{"formula": "thermal Ti(C6H6)2–SiH4 ALD cycle for TiSi2 on the Si/Ti-terminated (131) face of C54-TiSi2 (a < b < c)", "case": "doses: 10 Pa for 2 s then 100 Pa for 10 s, with 5 s purges", "xc": "a mean-field microkinetic model on r2SCAN+rVV10//rev-vdW-DF2 (worse than guessing on published processes)", "remark": "this model missed its lab check; the model has no sink for the precursor's carbon, so any that stays limits growth; saturation is unsure, as dense layers rebuild the surface; no growth of TiSi2, with solid SiC favoured; that may be false, as this functional puts deposition too far uphill", "net growth per cycle (GPC) of Si at 400 °C [atoms/nm²]": 0.00, "net growth per cycle (GPC) of Ti at 400 °C [atoms/nm²]": 0.00}